First-principles data

## hexagonal K3Bi in P63/mmc, Sn substituting for Bi, 1 in 6
CAM-B3LYP results
calculated max. energy gap near E_F: 0.815 eV
calculated E_LUMO − E_HOMO: 0.000 eV
total spin magnetic moment of the cell: 1 Bohr magnetons
maximum site-projected spin moment: 0.566 Bohr magnetons

## caesium sulfide (Cs2S) in Pnma, #62, (001) surface, 15.4 Å film
HSE03 results
E_vac − E_CBM: 0.96 eV

## Ca2Ir2GeSi in P4mm, #99
HSE12s results
average DOS within approximately ±0.4 eV of the Fermi level: 0.395 states/eV per atom

## bismuth cobaltite (BiCoO3) in Pnma, #62, (100) surface, 10.9 Å film
DFT-HSE06 results
VBM depth below vacuum: 5.80 eV

## La4IrZn3 in Fmmm, #69
DFT-r2SCAN results
average DOS within approximately ±0.4 eV of the Fermi level: 0.699 states/eV per atom

## SrAg5In in I-4m2, #119
vdW-DF-C09 results
remark: doubtful: it includes the strain energy of another functional's geometry
formation enthalpy: -0.21 eV per atom

## Pd6Sn2P in P31m, #157
optPBE-vdW results
average DOS within approximately ±0.4 eV of the Fermi level: 0.284 states/eV per atom

## ordered Sn0.0625Ge0.125Si0.8125 in Cm, #8, neutral silicon vacancy defect (site 6 of 9), 32-atom cell, from the pure elements
PET-OMat-S (machine-learned potential) results
remark: doubtful: the cell, or its vacuum, may be too small for this result
formation energy E_f: 2.06 eV

## La3Co2In4 in P3, #143, neutral lanthanum antisite on the cobalt site (6-fold site), 27-atom cell
DFT-r2SCAN results
average DOS within approximately ±0.4 eV of the Fermi level: 0.747 states/eV per atom

## LaCo4B in P6/mmm, #191, calcium-for-lanthanum substitution (20-fold site), 1 in 6
DFT-r2SCAN results
cell parameter a: 5.148 angstrom
lattice parameter c: 6.727 angstrom
⟨d_NN⟩ (dopant site, 20-fold coordination): 3.138 angstrom
lattice volume change on a per-atom basis: -0.206 %

## BaY2S3 in P-3m1, (10-10) surface, 13.8 Å film
DFT-PBEsol results
surface formation energy: 1.32 J m-2

## Fe4Ir4Mn4Al3Ga in P-43m, #215
DFT-PBEsol results
formation enthalpy: -0.25 eV per atom

## ordered AlP0.75As0.25 in P-4m2, #115, tin-for-aluminum substitution (next to 4 P), 1 in 16
DFT-HSE06 results
remark: doubtful
substitution energy E_sub: 2.42 eV

## Nb8CN3 in P-3m1, #164, phosphorus-for-nitrogen substitution (site 2 of 2), 1 in 12
DFT-PBEsol results
average DOS within approximately ±0.4 eV of the Fermi level: 0.437 states/eV per atom

## Sr2CoVO6 in Fm-3m, #225
DFT (LDA) results
remark: doubtful: the gap is so narrow that the bands may be crossed or inverted
calculated bandgap energy: 0.11 eV

## MnFe4Ge3 in Im-3m, #229
TM results
magnetic moment: 0.38 Bohr magnetons per atom

## PtAgCu8Al2 in P1, #1, indium-for-silver substitution, 1 in 4
DFT-PBEsol results
average DOS within approximately ±0.4 eV of the Fermi level: 0.297 states/eV per atom

## clinopyroxene magnesium metagermanate, boron-for-germanium substitution, 1 in 8
optB86b-vdW results
total spin magnetic moment of the cell: 1 Bohr magnetons
maximum site-projected spin moment: 0.579 Bohr magnetons

## Zr3Ta2C5, (100) film, about 14 Å thick ({211} on the underlying cubic axes), with Mo for the outermost Ta
HISS results
electron work function: 4.78 eV

## Zn3SSeTe in Imm2, #44
HSEsol results
calculated direct band gap: 1.908 eV

## Mg4Ag8Ga4OF27 in Pm
PBE0 results
calculated E_LUMO − E_HOMO: 2.169 eV
maximum site-projected spin moment: 0.431 Bohr magnetons

## D019 MoCo3, silver-for-cobalt substitution, 1 in 18
HISS results
average DOS within approximately ±0.4 eV of the Fermi level: 0.397 states/eV per atom
spin polarization ratio near the Fermi energy: 15.51 %
total spin magnetic moment of the cell: 34.62 Bohr magnetons
maximum site-projected spin moment: 2.033 Bohr magnetons

## LuCuPbSe3 in Cmcm, #63, zirconium-for-lutetium substitution, 1 in 6
DFT-PBEsol results
substitution energy E_sub: 1.32 eV

## magnesium zirconate (MgZrO3) in R-3, #148, (0001) surface, 9.4 Å film
DFT-PBEsol results
E_vac − E_CBM: 1.42 eV